| Formula | Space group | Case | Theory | Remark | Result | measured |
|---|---|---|---|---|---|---|
| MoSeTe | Pmn2_1 | - | PBE+D3(BJ) | - | V/N 21.9 A^3/atom | - |
| In2Sb2Te5Se | - | sheet | PBEsol | doubtful | electron affinity 4.53 eV | - |
| NbAsP(1 0 0) slab | C2/m | 8.0 Å slab | PBE | - | electron work function 4.54 eV | - |
| Ge | P43212 | neutral Ge vacancy (site 1 of 2), 24-atom cell, from the pure elements | LDA | doubtful: it includes the strain energy of another functional's geometry | E_f 2.22 eV | - |
| Y2PF3 | Cmmm | C substituting for P, 1 in 4 | PBEsol | - | total spin magnetic moment of the cell 1 μB; largest atomic spin magnetic moment 0.218 μB | - |
| GaIn2AsSb2 | P3m1 | - | PBE | - | computed gap between the highest occupied and lowest unoccupied levels 0.000 eV | - |
| Rb2K2Al3GaH16 | C2/m | - | PBEsol | - | reciprocal of the direction-averaged inverse hole effective mass 0.644 m_0 | - |
| InP | I-4m2 | Sn substituting for In, under +2% of biaxial strain in the (001) plane, 1 in 16 | MACE-MPA-0+D3(BJ) (machine-learned potential) | - | energy of substitution 0.62 eV | - |
| TaN | P-62m | (10-10) surface, 6.0 Å film | PW91 | - | electron work function 3.79 eV | TaN (phase not stated): work function = 4.3 eV (film, approximate, gate metal) |
| TiSi2O6 | C2 | P-on-O substitution (site 3 of 3), 1 out of 24 | r2SCAN | - | total spin magnetic moment of the cell 1 μB; largest atomic spin magnetic moment 0.349 μB | - |
| Mg2STe(11-20) slab | P3m1 | 10.7 Å slab | HSE06 | - | computed energy band gap 3.26 eV | - |
| Ga2TeSe | P63mc | sheet, 1 layer | LDA | - | electron band mass 0.15 m_0 | - |
| InSe | R3m | - | PBE+D3(BJ) | - | V/N 29.0 A^3/atom | - |
| RuCoAl2 | I4/mmm | Pt-on-Ru substitution, 25% Pt-doped | PBEsol | doubtful | mean density of states in a window of roughly ±0.4 eV centred on EF 0.328 states/eV per atom | - |
| chalcopyrite AgGaSe2(1 1 0) slab | - | 6.3 Å slab | PBEsol | - | surface energy σ 0.34 J/m2 | - |
| rock-salt TaC | Fm-3m | (110) surface, 6.3 Å film | PBE | - | mean density of states in a window of roughly ±0.2 eV centred on EF 0.352 states/eV per atom | - |